First-principles data

formula & case & method & remark & ⁶¹Ni isotropic hyperfine coupling constant a$_{iso}$ [MHz] \\
\hline
diamond cubic Si & S at a substitutional site paired with interstitial Ni, charge +1, spin 1/2, about C1 symmetry, nucleus: Ni with 1 S at 2.22 Å and 5 Si at 2.28 to 2.57 Å, part of the defect and with the most spin & r2SCAN on HSE06 geometries & transition-metal guests' couplings missed their lab check; much of the isotropic part may be the PAW potential's error; the orbital term is left out, and may be large & -135 \\